Computed values

At the r²SCAN on r²SCAN+rVV10 geometries level, a surface W atom (bonded to H and 10 W, and to O of the adsorbate; 0.1 Å above the adsorbate-free surface's top heavy atom) beside the adsorbed product of the step OH* → O* + H* (earlier: OH is adsorbed alone) on clean W(110) (adsorbate coverage of 0.88 per nm²) (remark: the product may have lower forms) shows a ground-state QTAIM charge of W of 0.47 e and a final-state partial charge on W from Bader analysis, including the charge of the core hole of -0.09 e.